Simulation summary

1. h-BN, vacancy–Si complex (V_N–Si_B), at the measured lattice, charge -2, atom: N with 2 B at 1.42 Å and 1 Si at 1.96 Å, 2.0 Å from the defect: PBEsol ΔSCF on r2SCAN geometries (remark: such values missed their lab check) core-level N 1s binding-energy shift (relative to the perfect crystal) -3.00 eV
2. the reaction SiHCl3* → SiCl3* + H* on Ni/Si-terminated NiSi(111) precovered with 1.3 iPr-amd per nm², 1.54 nm² cell, iPr-amd: N,N'-diisopropylacetamidinate: RPBE//rev-vdW-DF2 (remark: the layer rearranges into a higher form than its reference, and a lower one may exist) energy of the transition state relative to the gas-phase reactant 1.42 eV
3. hydroxylated monoclinic HfO2(-111), with 2.3 terminal OH and 2.3 bridging OH per nm², surface O atom (bonded to 3 Hf, and to V of the adsorbate; 1.3 Å below the adsorbate-free surface's top heavy atom) beside the adsorbed product of the step O-H* + VOCl3 → O-VOCl2* + HCl, coverage 0.76 per nm²: r2SCAN+rVV10 (remark: the product may have lower forms) shortest bond length O-Hf 2.19 Å, longest bond length O-Hf 2.30 Å, bond length O-V (to the adsorbate) 1.99 Å
4. V_As–2F complex near the Al2O3/As-terminated In0.5Ga0.5As(001) interface, in the In0.5Ga0.5As, 1.1 Å away from interface 1 with Al2O3, top (001) face, arsenic termination: TASK (remark: one site in one model; shallow levels aren't counted) stable charge across the gap of In0.5Ga0.5As 1 e
5. amorphous In-Ga-Zn oxide (In:Ga:Zn = 2:1:1), O atom (bonded to 1 In, 1 Ga and 2 Zn at 1.85 to 2.18 Å), defect-free, quenched sample 8: r2SCAN (remark: such values missed their lab check; a learned potential made the glass; the sign means little, as η is near 1) quadrupole coupling C_Q of ¹⁷O 3.88 MHz, field-gradient asymmetry η 0.98
6. hydroxylated wz-ZnO(0001) (5.6 μ-OH nm⁻²), surface Zn atom (bonded to 4 O; 1.2 Å below the adsorbate-free surface's top heavy atom; one of 3 alike) beside reacted SiHCl3 (split into Cl2HSi (on O) and Cl (on Zn)), adsorbed at a surface density of 0.92 × 10¹⁴ per cm²: r2SCAN+rVV10 (remark: the slab has an unscreened polarization field; other products may be lower) shortest bond length Zn-O 1.97 Å, longest bond length Zn-O 2.11 Å
7. orthorhombic Hf0.5Zr0.5O2(100) on amorphous SiO2, O atom (bonded to 1 Si at 1.61 Å, 1 Zr at 2.17 Å and 1 Hf at 2.49 Å; 2.9 Å from the defect's centre; 0.2 Å into the amorphous SiO2 from the interface) at an O vacancy with added Cl (charge 0; spin moment 1 μB; 0.6 Å into the orthorhombic Hf0.5Zr0.5O2 from the interface) in a stack: HSE06 (remark: one small model of the interface; the alloy is an ordered stand-in) intrinsic-atomic-orbital (IAO) charge of O (ground state) -0.88 e
8. NH2/H-terminated AlN(10-10) (one NH2 on each surface Al, one H on each surface N), band of the antisymmetric N-H stretch of hydrogen-bonded NH2 bonded to Al (2 modes per cell) at the reacting site after the step N-H* + N-Hf(NH2)3* → (N)2Hf(NH2)2* + NH3 (earlier: HfCl4 binds at N-H and loses Cl as HCl, then NH3 replaces the grafted group's Cl with NH2, releasing HCl (three times)), 0.9 nm² per periodic cell: PBEsol (remark: not checked against measurements; the product may have lower forms; rough, from few k-points) infrared intensity (per cell, summed over both in-plane directions) 94 km/mol
9. Si dangling bond backed by N_2O, with added S, in the interface region of Si4O5N2 on a Si(001) substrate, d_int = 1.9 Å (in a-Si4O5N2, from interface #1): r2SCAN (remark: one site in one model; the site was built around H, so may be tight; a lower structure may be missing; not checked against measurements) binding energy (positive if bound) relative to a free S atom (charge 0 before and after) 3.58 eV, binding energy (positive if bound) relative to a free S atom (charge -1 before and after) 4.79 eV, binding energy (positive if bound) relative to a free S atom (Fermi level at the VBM of Si) 2.89 eV, binding energy (positive if bound) relative to a free S atom (Fermi level at mid-gap of Si) 3.50 eV, binding energy (positive if bound) relative to a free S atom (Fermi level at the CBM of Si) 4.18 eV
10. Cl adatom on the Si-terminated (011) facet of IrSi, with lattice parameters b < a < c and 4.4 PF3 per nm² preadsorbed, slab cell with a surface area of 1.57 nm²: rev-vdW-DF2 (remark: this method missed its lab check on clean surfaces) adsorption energy (negative if bound) -3.37 eV, change in adsorption energy from the clean surface (positive if weaker) 0.28 eV
11. tungsten-doped GeO2 in the rutile (P42/mnm) structure (W on 2.08% of Ge sites, 7.5×10²⁰ W atoms per cm³), periodic array of neutral dopants, undoped r2SCAN lattice, site symmetry mmm, no SOC: TASK on r2SCAN geometries (remark: not checked against measurements; another form is close in energy, and other methods may prefer it) mean energy of the majority-spin W d level in the conduction band (above the valence band edge) 3.92 eV, bottom of the majority-spin W d level in the conduction band (above the valence band edge) 3.92 eV, top of the majority-spin W d level in the conduction band (above the valence band edge) 3.93 eV, filling of the majority-spin W d level in the conduction band 0.0 %, share on W of the majority-spin W d level in the conduction band 77 %
12. amorphous indium gallium zinc oxide with an atomic ratio of In:Ga:Zn = 3:1:1, O atom (bonded to 4 In; 3.69 Å from the defect) at an O vacancy (charge +2; the missing O was bonded to 4 In; nearest metals In at 2.2 Å, In at 2.6 Å, In at 2.7 Å, In at 3.1 Å and In at 3.6 Å): HSE06 on r2SCAN geometries (remark: such values missed their lab check; a learned potential made the glass) quadrupole coupling C_Q of ¹⁷O -1.80 MHz